Crystal	Symmetry	System	Method	Surface energy per unit area [J/m2]
rock-salt tin telluride (001) surface	-	6.3 Å film	DFT (PBEsol)	0.20
MgZnO2	Ama2	(100) surface, 14.8 Å film	MACE-MPA-0 (machine-learned potential)	1.30